DFT results

Task: estimate the r2SCAN ΔSCF result for a Zn atom (with a share of the trapped electrons; neighbours O at 1.98, 2.12 and 2.14 Å; nearest metal Zn at 2.57 Å; 1.67 Å from the defect) at an O vacancy (charge 0; the missing O was bonded to 1 In and 2 Zn; nearest metals Zn at 1.7 Å, Zn at 1.7 Å, In at 2.5 Å, Ga at 3.6 Å and Zn at 3.6 Å) in amorphous InGaZnO4 (cooled at 270 K/ps) (remark: not checked against measurements; a learned potential made the glass).
Answer: ΔBE(Zn 2p) relative to the Zn mean in the defect-free film -0.32 eV